Si_Ta substitutional defect at the (11-21) twin boundary in WC-type TaN, Γ = 1/0.66 atoms/nm² by DFT (PBEsol) (remark: not checked against measurements) → impurity segregation energy at the most favourable site with respect to a substitutional lattice site in bulk TaN (negative = exothermic) -2.55 eV